First-principles data

| crystal | system | theory | remark | In 1s binding energy shift without final-state effects, relative to the In average in the defect-free film [eV] | initial-state indium 1s core-electron binding energy minus that of the same atom without the defect [eV] |
|---|---|---|---|---|---|
| InGaZnO₄ (amorphous, low density, 5.53 g/cm³) | In atom (bonded to 5 O; to 6 O without the defect; 2.22 Å from the defect) at an O vacancy (charge +2; the missing O was bonded to 2 In and 1 Zn; nearest metals In at 2.2 Å, In at 2.4 Å, Zn at 2.6 Å, Zn at 3.7 Å and Zn at 3.7 Å) | r²SCAN | not checked against measurements; a learned potential made the glass; without the cell's charged background, about 0.2 eV higher per unit of positive charge; with the core hole its sign may differ | 0.39 | 0.58 |
| amorphous In-Ga-Zn-O (In:Ga:Zn = 4:1:1) | In atom (bonded to 6 O; 3.53 Å from the defect) at an O vacancy (charge 0; the missing O was bonded to 1 In and 2 Ga; nearest metals Ga at 1.4 Å, In at 1.9 Å, Ga at 2.0 Å, In at 3.5 Å and In at 3.6 Å) | r²SCAN | not checked against measurements; a learned potential made the glass; with the core hole its sign may differ | 0.72 | 0.13 |
| amorphous In-Ga-Zn oxide (In:Ga:Zn = 3:1:1) | In atom (bonded to 6 O; to 5 O without the defect; 2.63 Å from the defect) at interstitial H (charge -1; as a hydroxyl; nearest metals Zn at 2.3 Å, Zn at 2.4 Å, Ga at 2.5 Å, Ga at 2.6 Å and In at 2.6 Å) | r²SCAN | not checked against measurements; a learned potential made the glass; it may ionize in a larger cell; metals trap two of the electrons, and in HSE06 such forms are almost never as stable as charge +1; without the cell's charged background, about 0.2 eV higher per unit of positive charge; with the core hole its sign may differ | 0.20 | -0.18 |
| amorphous In-Ga-O with In:Ga = 1:1 | In atom (bonded to 5 O; 3.05 Å from the defect) at an O vacancy (charge 0; the missing O was bonded to 3 Ga; nearest metals Ga at 1.5 Å, Ga at 1.7 Å, Ga at 2.5 Å, In at 3.0 Å and Ga at 3.3 Å) | r²SCAN | not checked against measurements; a learned potential made the glass; with the core hole its sign may differ | -0.07 | 0.24 |
| amorphous In-Ga-Zn-O (In:Ga:Zn = 2:1:1) | In atom (bonded to 6 O; 3.95 Å from the defect) at an O vacancy holding two H (charge +2; as one H on metal and a hydroxyl; the missing O was bonded to 2 Ga and 1 Zn; nearest metals Ga at 1.8 Å, Ga at 1.9 Å, Zn at 2.1 Å, Ga at 2.5 Å and Ga at 3.7 Å) | r²SCAN | not checked against measurements; a learned potential made the glass; without the cell's charged background, about 0.2 eV higher per unit of positive charge; with the core hole its sign may differ | 0.04 | 0.31 |
| amorphous In-Ga-Zn-O (In:Ga:Zn = 10:1:1) | In atom (bonded to 6 O; 3.64 Å from the defect) at interstitial H (charge -1; as H on metal; nearest metals In at 1.9 Å, In at 2.2 Å, In at 2.6 Å, In at 3.2 Å and In at 3.3 Å) | r²SCAN | not checked against measurements; a learned potential made the glass; usually not the lowest form at this charge; without the cell's charged background, about 0.2 eV higher per unit of positive charge; with the core hole its sign may differ | -0.01 | -0.04 |
| In₂O₃ (amorphous) | In atom (bonded to 6 O; 3.68 Å from the defect) at interstitial H (charge -1; as a hydroxyl; nearest metals In at 2.6 Å, In at 2.7 Å, In at 3.0 Å, In at 3.1 Å and In at 3.2 Å) | r²SCAN | not checked against measurements; a learned potential made the glass; it may ionize in a larger cell; metals trap two of the electrons, and in HSE06 such forms are almost never as stable as charge +1; includes a lasting rearrangement of the glass; without the cell's charged background, about 0.2 eV higher per unit of positive charge; with the core hole its sign may differ | 0.21 | 0.06 |
| amorphous In-Ga-Zn-O (In:Ga:Zn = 3:1:2) | In atom (bonded to 5 O; 3.39 Å from the defect) at an O vacancy (charge 0; the missing O was bonded to 1 In, 1 Ga and 2 Zn; nearest metals Ga at 1.8 Å, Zn at 1.9 Å, Zn at 2.4 Å, In at 2.5 Å and In at 3.4 Å) | r²SCAN | not checked against measurements; a learned potential made the glass; with the core hole its sign may differ | 0.01 | -0.01 |
| amorphous In-Ga-Zn-O (In:Ga:Zn = 4:2:3) | In atom (bonded to 7 O; 3.69 Å from the defect) at an O vacancy holding one H (charge +1; as H on metal; the missing O was bonded to 2 In and 2 Zn; nearest metals Zn at 1.8 Å, Zn at 1.9 Å, In at 2.0 Å, In at 2.6 Å and In at 3.7 Å) | r²SCAN | not checked against measurements; a learned potential made the glass; without the cell's charged background, about 0.2 eV higher per unit of positive charge; with the core hole its sign may differ | 0.70 | 0.00 |